First-principles data

## cubic copper [Fm-3m], interstitial-substitutional C-Cl pair (Cl on the Cu site), supercell with 108 lattice sites
PBEsol on rescaled r²SCAN geometries results
remark: not checked against measurements; only an order of magnitude, with no vibrational entropy
log10 of the equilibrium association constant K = [XY]/([X][Y]) in dilute solution at 100 °C (pair and free-solute concentrations per host atom): 3.4
log10 of the equilibrium association constant K = [XY]/([X][Y]) in dilute solution at 400 °C (pair and free-solute concentrations per host atom): 2.3